Simulation summary

a Si_3≡C• defect near the interface of SiO2 on the polar faces of 4H-SiC (0.8 Å into the 4H-SiC from interface 2, the C face, (000-1), of 4H-SiC against SiO2, total charge 0, reaction: C-H → bare C + H in a nearby bond) was studied in r2SCAN + transition-state theory with a kT/h prefactor (remark: one path at one site in one model; the same calculation in HSE06 missed its lab check), where its log10 of the ZPE-corrected forward rate constant in s⁻¹ at 125 °C equals -30.5 and its log10 of the ZPE-corrected forward rate constant in s⁻¹ at 400 °C equals -12.5. a threefold-coordinated In atom (two As neighbors, one O neighbor, one dangling bond) near the HfO2/In-terminated InAs(001) interface (0.3 Å into the InAs from interface 1, the upper cation-terminated (001) face of InAs against HfO2, total charge 0, reaction: In• + H2 → In-H + H) was studied in LC-ωPBE + transition-state theory with a kT/h prefactor (remark: one path at one site in one model; the released atom ends up bonded, not free; not checked against measurements), where its log10 of the ZPE-corrected forward rate constant in s⁻¹ at 125 °C equals -3.5, its log10 of the ZPE-corrected forward rate constant in s⁻¹ at 400 °C equals 3.5, its zero-point-corrected log10 of the reverse reaction rate in s⁻¹ at 125 °C equals 6.6 and its zero-point-corrected log10 of the reverse reaction rate in s⁻¹ at 400 °C equals 9.4.